Calculated properties

Task: estimate the GGA-PBEsol result for zinc blende Ga0.75Sc0.25N with Al on 33.3% of the cation sites (stress-free, one quasi-random Ga20Al16Sc12N48 cell).
Answer: lattice constant a 4.544 Å